Calculated properties

With r²SCAN+rVV10, we obtain for SnTeSe [Pnma, no. 62] a spectral reflectance R(λ) at 450 nm of 45 %, a spectral reflectance R(λ) at 550 nm of 42 %, a spectral reflectance R(λ) at 633 nm of 45 % and a spectral reflectance R(λ) at 650 nm of 45 %. Calculations on Pd9FeHf2 [P4/mmm, no. 123] with DFT (r2SCAN) yield an occupation n_5d per Hf atom of 2.7, a hafnium 5d band centre (filled states only, Fermi level at zero) of -3.29 eV, an occupation n_3d per Fe atom of 6.3, an iron 3d band centre (filled states only, Fermi level at zero) of -4.19 eV, an occupation n_4d per Pd atom of 9.3 and a palladium 4d band centre (filled states only, Fermi level at zero) of -3.10 eV. Calculations on Cr2Na2AsSe6 [C2/m, no. 12] with DFT (r2SCAN) yield a convex hull distance ΔE_hull of 14 meV atom⁻¹, an atomisation energy per atom of 3.29 eV/atom and a theoretical density of 4.62 g/cc. Calculations on Pd4Cu3In [I4/mmm] with DFT (r2SCAN) yield a CIE 1976 lightness of 82, an a* of 0.00, a colour coordinate b* of 4 and a CIELAB chroma of 4. Calculations on Ga5CoDy [P4/mmm, no. 123] with DFT (r2SCAN) yield a minimum cobalt–gallium bond distance d_min of 2.44 Å and a minimum dysprosium–gallium bond distance d_min of 2.95 Å. With DFT (r2SCAN), we obtain for CaRuGa5 [P4/mmm] a ⟨q_Bader⟩(Ca) of 1.26 e, a ⟨q_Bader⟩(Ru) of -0.96 e and a ⟨q_Bader⟩(Ga) of -0.06 e. Calculations on ferrous mercury thiocyanate [I-4, no. 82] with DFT (r2SCAN) yield a m_e* in the ab plane of 1.5 mₑ and an electron effective mass m_e* along the c direction of 4.5 mₑ. With DFT (r2SCAN), we obtain for PtPd3Ti2 [Cmmm, no. 65] a G of 81.7 GPa, a tensile modulus of 215 GPa, a Poisson coefficient of 0.32, a theoretical density of 11.2 g/cc, a bulk modulus B of 194 GPa and an elastic anisotropy (universal index) of 0.40. With r²SCAN+rVV10, we obtain for kurnakovite (MgB3O3(OH)5·5H2O) a calculated direct band gap of 5.86 eV. With DFT (r2SCAN), we obtain for TiRu2Si [P4/mmm, no. 123] an enthalpy of formation of -0.89 eV/atom. With DFT (r2SCAN), we obtain for Fe2MnV3 [P4/mmm, no. 123] a bulk elastic modulus of 115 GPa. With DFT (r2SCAN), we obtain for MnCo2InC [P4/mmm] an EFG V_zz (Mn) of -10.8 ×10²¹ V/m², an asymmetry parameter η of the Mn EFG tensor of 0.02, an absolute value of eQV_zz/h at the manganese nucleus of 86.5 MHz, a maximum manganese nuclear quadrupole resonance (NQR) frequency of 25.9 MHz, an EFG V_zz (Co) of -1.60 ×10²¹ V/m² and an asymmetry parameter η of the Co EFG tensor of 0.89. Calculations on NbMnO4 [I-4m2, no. 119] with r²SCAN+U yield a real permittivity ε′ at 633 nm of 3.7 and an imaginary permittivity ε″ at 633 nm of 2.9. With DFT (r2SCAN), we obtain for Al9Rh3Sc2 [C2/c, no. 15] an occupation n_3d per Sc atom of 2.0, a scandium 3d band centre (filled states only, Fermi level at zero) of -1.76 eV, an occupation n_4d per Rh atom of 8.5, a rhodium 4d band centre (filled states only, Fermi level at zero) of -3.15 eV, an occupation n_3p per Al atom of 2.2 and an aluminum 3p band centre (filled states only, Fermi level at zero) of -3.52 eV. With DFT (r2SCAN), we obtain for HfNaCsF6 [P-31c, no. 163] an atomic volume of 20.8 Å³/atom. Calculations on ordered In0.5Al0.5P [P-4m2, no. 115] with DFT (r2SCAN) yield an energy spacing of the two uppermost valence bands of 0.00 eV. Calculations on CaFe3Si2O8(OH) [Pnma] with r²SCAN+U yield a net magnetic moment μ of 0.00 μB per atom. Calculations on Au2PdTi2 [Cmcm, no. 63] with DFT (r2SCAN) yield an atomic volume of 16.4 Å³/atom. Calculations on Ta2Hf2C3 [C2/m, no. 12] with DFT (r2SCAN) yield a σ_abs/V for a small spherical nanoparticle in water at λ = 400–700 nm of 15 μm²/μm³ and a σ_abs/V for a small spherical nanoparticle in water at λ = 700–1350 nm of 5.8 μm²/μm³. With r²SCAN+rVV10, we obtain for Ca3TlCs4Br12 [Im-3m, no. 229] a net magnetic moment μ of 0.00 μB per atom. Calculations on CoNi6Pd [P4/mmm] with DFT (r2SCAN) yield a minimum cobalt–nickel bond distance d_min of 2.44 Å, a closest Ni–Ni contact distance of 2.44 Å and a minimum nickel–palladium bond distance d_min of 2.53 Å. Calculations on RhRuNbSc [F-43m, no. 216] with DFT (r2SCAN) yield a CIE 1976 lightness of 76, an a* of 1, a colour coordinate b* of 1 and a CIELAB chroma of 1. With DFT (r2SCAN), we obtain for ordered Mg0.5Zn2.5Ni2 [P4/mmm, no. 123] (remark: elastically unstable) a theoretical density of 7.73 g/cc. Calculations on wollastonite (CaSiO3) [P-1] with DFT (r2SCAN) yield a ∂E_g/∂p of 38.3 meV/GPa, a calculated volumetric deformation potential of the energy gap of -3.88 eV, a calculated direct-gap volume deformation potential a_V of -4.68 eV and a bulk modulus B of 102 GPa. Experiment gives CaSiO3 (cubic perovskite, Pm-3m) a bulk modulus of 232 GPa (extrapolated to zero pressure, with K' = 4.8, multiple-anvil P-V-T).